crystal & space group & case & method & magnetic moment [μB/atom] \\
\hline
CaLa2MnO6 & R-3 & - & optPBE-vdW & 0.30 \\
CoCuAl2 & P4/mmm & - & r²SCAN & 0.16 \\
CrHgO2 & R-3m & on the lattice of CrZnO2 & TM & 0.61 \\
Cr2NiZn & P4/mmm & - & LDA & 0.00 \\